{"formula": "CaAgAs", "sg": "P6̄2m, hexagonal", "xc": "DFT-r2SCAN", "bulk modulus [GPa]": 67}
{"formula": "Co₄PtAl₅", "sg": "P4/mmm, tetragonal", "xc": "DFT-r2SCAN", "electrons per atom (filled shells, Co 3d)": 8.1, "band centre from the Fermi level (filled shells, Co 3d) [eV]": -2.05, "electrons per atom (filled shells, Pt 5d)": 9.0, "band centre from the Fermi level (filled shells, Pt 5d) [eV]": -4.79, "electrons per atom (filled shells, Al 3p)": 2.3, "band centre from the Fermi level (filled shells, Al 3p) [eV]": -4.60}